{"formula": "Na2HoTmSe4", "sg": "P2/m", "xc": "r2SCAN+rVV10", "m*_h,a [mₑ]": 0.51, "effective hole mass parallel to b [mₑ]": 0.51, "out-of-plane hole effective mass (⊥ ab) [mₑ]": 3.1}
{"formula": "C10H10FNO3S", "sg": "P-1, #2", "xc": "r2SCAN+rVV10", "effective mass of holes at 15° to the b-axis [mₑ]": 1.8, "effective mass of holes at 15° to the c-axis [mₑ]": 5.8}
{"formula": "RbK3Te2", "sg": "P-4m2, #115", "xc": "r2SCAN+rVV10", "m_h* (ab plane) [mₑ]": 27, "m*_h,∥c [mₑ]": 14}
{"formula": "La2(SeO3)3", "sg": "P-1, #2", "xc": "r²SCAN", "hole effective mass along a direction 6° from [011] [mₑ]": 3.8, "hole effective mass along a direction 26° from [1−11] [mₑ]": 10, "hole effective mass along a direction 8° from [11−1] [mₑ]": 36}
{"formula": "MgZnZrO4", "sg": "Imma, #74", "xc": "r²SCAN", "m*_h,∥c [mₑ]": 1.8, "m*_h,a [mₑ]": 2.0, "effective hole mass parallel to b [mₑ]": 4.5}
{"formula": "C8H8K2O8Zn", "sg": "C2/c, #15", "xc": "r2SCAN+rVV10", "m_h* along [10−1] [mₑ]": 5.8, "hole effective mass along a direction 14° from [101] [mₑ]": 40}
{"formula": "FrAg3S2", "sg": "P-3m1, #164", "xc": "r2SCAN+rVV10", "m_h* (ab plane) [mₑ]": 0.60, "m*_h,∥c [mₑ]": 1.3}
{"formula": "BiTi2TaO8", "sg": "C2/m, #12", "xc": "r²SCAN", "effective mass of holes at 11° to the c-axis [mₑ]": 0.37, "m_h at 11° to the (100) plane normal [mₑ]": 0.77, "effective hole mass parallel to b [mₑ]": 4.5}